DFT results

With rev-vdW-DF2, we obtain for Mg₂Sc₂Au₃Zn (space group P4̄m2) a formation energy of -0.67 eV/atom. Calculations on Ca₃PIBr₂ (space group P4/mmm) with r2SCAN+D3(BJ)+SOC yield a volume of 29.9 Å³/atom. With r2SCAN, we obtain for MgCdTe2 (space group P-4m2) (+1.5% biaxial strain in the (001) plane) a calculated smallest direct gap of 1.921 eV. Calculations on OsAlO₄ (space group P2₁/c) with PBEsol yield a longitudinal speed of sound in a polycrystal of 7.106 km/s, a transverse speed of sound in a polycrystal of 3.816 km/s and an elastic Debye temperature of 592.8 K.